When Ba1 Mg2 S2 Se1 [Immm] is calculated with TASK, the electron band mass is 0.43 m₀.
When Ba1 Li2 O4 Sn1 [I-42m] is calculated with DFT (r2SCAN), the electron band mass is 0.47 m₀.
When N2 Nb1 Ta1 [Pmm2] is calculated with DFT (PBEsol), the electron band mass is 0.46 m₀.
When Cd1 Hg1 Pb4 S4 Se2 [P1] is calculated with WC, the electron band mass is 0.24 m₀.
When Cd1 Pb2 S1 Te2 [P-3m1] is calculated with DFT (r2SCAN), the electron band mass is 0.20 m₀.
We ran SCAN on Cs1 Na2 Sb1 [Fm-3m] and found that its electron band mass is 0.30 m₀.
When C1 Hg1 N1 P1 [P2₁/m] is calculated with r²SCAN+SOC, the electron band mass is 0.86 m₀.
When SrZnO2 [P3121] is calculated with DFT (PBEsol), the electron band mass is 0.36 m₀.